Within PBE+D3(BJ), a sheet of rhombohedral AlAsCuI (R3m, rhombohedral) (2-layer stack) is found to have a mean nearest-neighbour (NN) spacing of 2.499 Å, an out-of-plane distance between the outermost atoms of 11.14 Å and an average spacing between adjacent layers of 6.974 Å.

Cd substituting for In in Cu2InScO4 (P2/m) (1 in 4) was studied in DFT (PBEsol), where its a-axis lattice constant equals 5.651 Å, its length of lattice vector b equals 3.248 Å, its unit-cell edge length c equals 6.017 Å, its average nearest-neighbor distance at the 6-coordinate dopant site equals 2.294 Å and its ΔV/V (per-atom volumes) equals 0.417 %.

The (11-20) surface of TiNbCN (R3m) (6.1 Å film) was studied in DFT (PBE), where its density of states within about 0.2 eV of the Fermi energy equals 0.429 states/eV per atom.

3R-MoSe2 (R3m, rhombohedral) was studied in rev-vdW-DF2, where its theoretical lowest direct band-gap energy E_dir equals 1.497 eV. Experiment gives MoSe2 (P63/mmc) a smallest direct gap of 1.57 eV (300 K, A exciton transition energy, exciton binding not added).

The (001) face of cubic PY (Fm-3m, cubic) (film thickness 5.6 Å) was studied in DFT (PBEsol), where its WF equals 3.81 eV.

The (100) face of tetragonal BiNbO8Si2 (I-4m2, tetragonal) (film thickness 10.2 Å) was studied in r2SCAN meta-GGA, where its mean nearest-neighbour (NN) spacing equals 1.720 Å, its distance between the top and bottom atomic planes of the slab equals 9.116 Å and its shortest interatomic distance equals 1.594 Å.

Within PBE+D3, tetragonal CaN2 (I4/mmm, tetragonal) is found to have a mean atomic volume of 12.8 Å³ per atom.

Within SevenNet-0 (machine-learned potential), triclinic Bi2O8SbV (P-1, triclinic) is found to have a mean atomic volume of 13.4 Å³ per atom.